Q: What does r2SCAN+U give for Sr3Fe2(SeO3)6 [R-3c]?
A: The Nv at 300 K is 1.3e+21 cm⁻³, the splitting between the top valence band and the next same-spin band is 0.00 eV and the ΔE to VB top of opposite spin is 0.01 eV.

Q: What does r2SCAN+U give for Ni2ZrSnO6 [R3]?
A: The Nv at 300 K is 9.7e+20 cm⁻³, the splitting between the top valence band and the next same-spin band is 0.00 eV and the ΔE to VB top of opposite spin is 0.12 eV.

Task: estimate the r2SCAN+U result for MnCo4Ba5O14 [P21].
Answer: Nv at 300 K 3.7e+20 cm⁻³, splitting between the top valence band and the next same-spin band 0.00 eV and ΔE to VB top of opposite spin 0.12 eV

Q: What does r2SCAN+U+rVV10 give for MnAgNaI4 [I-4]?
A: The Nv at 300 K is 7.9e+19 cm⁻³, the splitting between the top valence band and the next same-spin band is 0.00 eV and the ΔE to VB top of opposite spin is 0.33 eV.

Q: What does r2SCAN+rVV10 give for U3PbRb2S8 [R3m]?
A: The Nv at 300 K is 5.1e+20 cm⁻³, the splitting between the top valence band and the next same-spin band is 0.00 eV and the ΔE to VB top of opposite spin is 1.56 eV.

Q: What does r2SCAN give for Rb2NaPu3O12 [R-3m]?
A: The Nv at 300 K is 5.5e+20 cm⁻³, the splitting between the top valence band and the next same-spin band is 0.13 eV and the ΔE to VB top of opposite spin is 0.09 eV.

Q: What does r2SCAN+rVV10 give for C12H8Br2CoN4 [Pnnm]?
A: The Nv at 300 K is 3.5e+20 cm⁻³, the splitting between the top valence band and the next same-spin band is 0.00 eV and the ΔE to VB top of opposite spin is 0.01 eV.

Task: estimate the r2SCAN+U result for MnBO3 [C2/c].
Answer: Nv at 300 K 7.7e+19 cm⁻³, splitting between the top valence band and the next same-spin band 1.06 eV and ΔE to VB top of opposite spin 1.26 eV